(Gd,Sc):Hf$_{0.5}$Zr$_{0.5}$O$_{2}$, tetragonal P42/nmc, 3.12% Gd plus 3.12% Sc cation-site substitution with compensating vacancies on 1.56% of O sites (stress-free, one quasi-random Hf15Zr15GdScO63 cell) was studied in r²SCAN+rVV10 (remark: this method missed its lab check), where its energy relative to the polar orthorhombic Pca2_1 phase equals 22.7 meV per formula unit.
non-polar orthorhombic (Pbcn) HfO2 with Zr on 25% of the cation sites, with the dopants filling adjacent cation planes in turn, normal to the polar phase's a axis (stress-free, Hf24Zr8O64 cell) was studied in LDA (remark: not checked against measurements), where its energy relative to the polar orthorhombic Pca2_1 phase equals 134.4 meV per formula unit.
Within r²SCAN+rVV10, antipolar orthorhombic (Pbca) HfO2 with Ce on 6.25% of the cation sites, with the dopants filling adjacent cation planes in turn, normal to the polar phase's c axis (stress-free, Hf30Ce2O64 cell) (remark: not checked against measurements) is found to have an energy relative to the polar orthorhombic Pca2_1 phase of -16.6 meV per formula unit.
P21/c Hf$_{0.5}$Zr$_{0.5}$O$_{2}$ with 6.25% of the cations replaced by Te (stress-free, one quasi-random Hf15Zr15Te2O64 cell) was studied in r²SCAN+rVV10 (remark: not checked against measurements), where its energy relative to the polar orthorhombic Pca2_1 phase equals -38.7 meV per formula unit.
HfO$_{2}$:Lu,Ta (6.25 and 6.25 cat%, respectively) in the monoclinic P21/c phase (stress-free, one quasi-random Hf28Lu2Ta2O64 cell) was studied in PBEsol (remark: not checked against measurements), where its energy relative to the polar orthorhombic Pca2_1 phase equals -56.8 meV per formula unit.
Within r2SCAN, the antipolar Pbca phase of HfO$_{2}$ with Sc and Ta substituted on 12.5% and 12.5% of the cation sites, respectively (stress-free, one quasi-random Hf24Sc4Ta4O64 cell) (remark: not checked against measurements) is found to have an energy relative to the polar orthorhombic Pca2_1 phase of -14.7 meV per formula unit.
antipolar orthorhombic (Pbca) HfO2 with Sm on 6.25% of the cation sites and compensating vacancies on 1.56% of the O sites (stress-free, one quasi-random Hf30Sm2O63 cell) was studied in HSE06 on r²SCAN+rVV10 geometries (remark: not checked against measurements), where its energy relative to the polar orthorhombic Pca2_1 phase equals -10.0 meV per formula unit.
Within HSE06 on r²SCAN+rVV10 geometries, the non-polar Pbcn phase of HfO$_{2}$ with 3.12% of the cations replaced by In and 3.12% by Nb (stress-free, one quasi-random Hf30InNbO64 cell) (remark: not checked against measurements) is found to have an energy relative to the polar orthorhombic Pca2_1 phase of -13.9 meV per formula unit.
Within r2SCAN, the antipolar Pbca phase of HfO$_{2}$ with 12.5% Sn substitution on the cation sublattice (stress-free, one quasi-random Hf28Sn4O64 cell) (remark: not checked against measurements) is found to have an energy relative to the polar orthorhombic Pca2_1 phase of -11.2 meV per formula unit.
the non-polar Pbcn phase of Hf$_{0.5}$Zr$_{0.5}$O$_{2}$ with 12.5% of the cations replaced by Sc and 12.5% by Nb (stress-free, one quasi-random Hf12Zr12Sc4Nb4O64 cell) was studied in r²SCAN+rVV10 (remark: not checked against measurements), where its energy relative to the polar orthorhombic Pca2_1 phase equals 57.9 meV per formula unit.
monoclinic (P21/c) ZrO2 with Al on 6.25% of the cation sites, compensating vacancies on 1.56% of the O sites and uncompensated vacancies on 1.56% of the O sites (stress-free, one quasi-random Zr30Al2O62 cell) was studied in LDA (remark: not checked against measurements), where its energy relative to the polar orthorhombic Pca2_1 phase equals -12.1 meV per formula unit.
P21/c monoclinic ZrO$_{2}$ with 3.12% Y and 3.12% Ga cation-site substitution and 1.56% compensating O-site vacancies (stress-free, one quasi-random Zr30YGaO63 cell) was studied in PBEsol (remark: not checked against measurements), where its energy relative to the polar orthorhombic Pca2_1 phase equals -45.8 meV per formula unit.